HISS run on near-interface Si dangling bond (back bonds: 2 N, 1 O) in Si4O5N2 on Si(001), 4.1 Å into the amorphous Si4O5N2 from interface 1, total charge 0, reaction: Si-F + H2O → Si-OH + HF (remark: one path at one site in one model; an end point may not be fully relaxed; not checked against measurements) finished: reactant-state energy measured from the neutral passivated site and a gas-phase H2O molecule at infinite separation = -0.11 eV, ΔE_TS relative to a lone neutral passivated DB and H2O gas = 1.72 eV
DFT-HSE06 run on a Si dangling bond (backed by two O and one Si) near the interface of SiO2 on Si(110), 1.4 Å into the amorphous SiO2 from interface 1, total charge 0, reaction: Si-H + H2O → Si-OH + H2 (remark: one path at one site in one model; not checked against measurements) finished: reactant-state energy measured from the neutral passivated site and a gas-phase H2O molecule at infinite separation = -0.23 eV, ΔE_TS relative to a lone neutral passivated DB and H2O gas = 1.51 eV
HISS run on Si dangling bond (Ge, O, Si back bonds) near the interface in HfO2/SiO2/Si0.75Ge0.25(001) strained to match Si, 0.6 Å into the Si0.75Ge0.25 from interface 1, the upper (001) face of Si0.75Ge0.25 against SiO2, total charge 0, reaction: Si-H + H2O → Si-OH + H2 (remark: one path at one site in one model; the molecule starts bonded to another atom; not checked against measurements) finished: reactant-state energy measured from the neutral passivated site and a gas-phase H2O molecule at infinite separation = -1.59 eV
r²SCAN+rVV10 run on Ga dangling bond back-bonded to three N atoms near the interface of SiO2 on the polar faces of GaN, 0.7 Å into the GaN from interface 1, the Ga face, (0001), of GaN against SiO2, total charge 0, reaction: Ga-H + H2O → Ga-OH + H2 (remark: one path at one site in one model; an end point may not be fully relaxed; not checked against measurements) finished: reactant-state energy measured from the neutral passivated site and a gas-phase H2O molecule at infinite separation = -2.01 eV
r²SCAN+rVV10 run on a Si dangling bond (backed by three O) near the interface of SiO2 on the polar faces of 4H-SiC, 4.6 Å into the amorphous SiO2 from interface 1, the Si face, (0001), of 4H-SiC against SiO2, total charge 0, reaction: Si-F + H2O → Si-OH + HF (remark: one path at one site in one model; not checked against measurements) finished: reactant-state energy measured from the neutral passivated site and a gas-phase H2O molecule at infinite separation = -0.48 eV, energy of the reaction end point, taking the isolated charge-neutral passivated site plus H2O(g) as zero = -0.06 eV
DFT-r2SCAN run on a Ge dangling bond (backed by three O) near the interface of GeO2 on Ge(001), 3.7 Å into the amorphous GeO2 from interface 2, total charge 0, reaction: Ge-H + H2O → Ge-OH + H2 (remark: one path at one site in one model; not checked against measurements) finished: reactant-state energy measured from the neutral passivated site and a gas-phase H2O molecule at infinite separation = -0.56 eV, ΔE_TS relative to a lone neutral passivated DB and H2O gas = 1.65 eV
r²SCAN+rVV10 run on Si2N2O on Si(001), Si dangling bond (backed by three Si, a centre of the Pb family) near the interface, 0.8 Å into the Si from interface 1, total charge 0, reaction: Si-H + H2O → Si-OH + H2 (remark: one path at one site in one model; the bonds that change differ from those named; not checked against measurements) finished: reactant-state energy measured from the neutral passivated site and a gas-phase H2O molecule at infinite separation = -0.23 eV, ΔE_TS relative to a lone neutral passivated DB and H2O gas = 1.81 eV, energy of the reaction end point, taking the isolated charge-neutral passivated site plus H2O(g) as zero = -0.47 eV
DFT-r2SCAN run on dangling bond on a Ga atom back-bonded to two As and one O, near the interface between Al2O3 and In0.5Ga0.5As(001) terminated by cations, 0.5 Å into the In0.5Ga0.5As from interface 2, the lower cation-terminated (001) face of In0.5Ga0.5As against Al2O3, total charge 0, reaction: Ga-H + H2O → Ga-OH + H2 (remark: one path at one site in one model; an end point may not be fully relaxed; not checked against measurements) finished: reactant-state energy measured from the neutral passivated site and a gas-phase H2O molecule at infinite separation = -0.54 eV
DFT-HSE06 run on near-interface Si dangling bond with three O back-bonds at SiO2/Si-strained Si0.75Ge0.25(001), 3.6 Å into the amorphous SiO2 from interface 2, total charge 0, reaction: Si-Cl + H2O → Si-OH + HCl (remark: one path at one site in one model; the reactants have a lower arrangement; not checked against measurements) finished: reactant-state energy measured from the neutral passivated site and a gas-phase H2O molecule at infinite separation = 0.11 eV
RPBE run on Si dangling bond back-bonded to three N atoms near the interface of Si3N4 on the polar faces of GaN, 1.0 Å into the amorphous Si3N4 from interface 2, the N face, (000-1), of GaN against Si3N4, total charge 0, reaction: Si-H + H2O → Si-OH + H2 (remark: one path at one site in one model; not checked against measurements) finished: reactant-state energy measured from the neutral passivated site and a gas-phase H2O molecule at infinite separation = 0.66 eV, ΔE_TS relative to a lone neutral passivated DB and H2O gas = 2.40 eV, energy of the reaction end point, taking the isolated charge-neutral passivated site plus H2O(g) as zero = 1.02 eV
r²SCAN+rVV10 run on Si dangling bond back-bonded to two Si and one O near the interface of the HfO2/SiO2/Si(001) stack, 0.6 Å into the Si from interface 1, the upper (001) face of Si against SiO2, total charge 0, reaction: Si-H + H2O → Si-OH + H2 (remark: one path at one site in one model; not checked against measurements) finished: reactant-state energy measured from the neutral passivated site and a gas-phase H2O molecule at infinite separation = -1.84 eV, ΔE_TS relative to a lone neutral passivated DB and H2O gas = 1.39 eV
DFT-r2SCAN run on Ga DB backed by three N atoms near the Al0.25Ga0.75N(0001)/Al2O3 interface, 0.9 Å into the Al0.25Ga0.75N from interface 1, the Ga face, (0001), of Al0.25Ga0.75N against Al2O3, total charge 0, reaction: Ga-H + H2O → Ga-OH + H2 (remark: one path at one site in one model; not checked against measurements) finished: reactant-state energy measured from the neutral passivated site and a gas-phase H2O molecule at infinite separation = 0.43 eV, ΔE_TS relative to a lone neutral passivated DB and H2O gas = 1.20 eV